Simulation summary

With r2SCAN ΔSCF on r2SCAN+rVV10 geometries, we obtain for a surface W atom (bonded to 10 W, and to F of the adsorbate; level with the adsorbate-free surface's top heavy atom; one of 5 alike) beside reacted SF4 (split into S (on W) and 4 × F (on W)) on clean (110) surface of tungsten (coverage = 0.88/nm2) (remark: its lab check passed, but had no case like this; other products may be lower) a W 4f7/2 BE (vs. E_F, one-point calibration to experiment) of 31.34 eV, a W 4f7/2 BE shift from the substrate signal of -0.05 eV, a W 4f7/2 CLS in the initial-state approximation, relative to the substrate peak of 0.09 eV and a W 4f7/2 final-state shift vs. the substrate line of -0.14 eV.
Calculations on a W atom (in C5O5W; bonded to 5 C, and to 2 Cu of the surface) of the adsorbed product of the step W(CO)6 → W(CO)5* + CO* on clean (111) surface of copper (coverage = 1.14/nm2) with RPBE ΔSCF on r2SCAN+rVV10 geometries (remark: its lab check passed, but had no case like this; its calibration, in a metal, may not carry over; the product may have lower forms; less sure for a transition metal in a compound) yield a W 4f7/2 BE (vs. E_F, one-point calibration to experiment) of 31.29 eV.
Calculations on a W atom (in C10H24N3W; bonded to 3 N, and to N of the surface) of the adsorbed product of the step W(NtBu)2(NMe2)2 → W(NtBu)2(NMe2)* + NMe2* on pristine TiN(100) (coverage = 0.86/nm2) with r2SCAN ΔSCF on r2SCAN+rVV10 geometries (remark: its lab check passed, but had no case like this; its calibration, in a metal, may not carry over; the product may have lower forms; less sure for a transition metal in a compound) yield a W 4f7/2 BE (vs. E_F, one-point calibration to experiment) of 32.51 eV.